Q: What does r²SCAN give for the V_Se× defect (site 1 of 3) in Zn6S2Se3Te in P3m1, trigonal (36 atoms/cell)?
A: The average outward displacement of the defect's nearest neighbors is -0.320 Å and the maximum host-atom displacement Δr_max is 0.645 Å.

Q: What does r2SCAN+D3(BJ) give for the V_S× defect in MoSSe in P-6m2, hexagonal (24 atoms/cell)?
A: The average outward displacement of the defect's nearest neighbors is -0.017 Å and the maximum host-atom displacement Δr_max is 0.058 Å.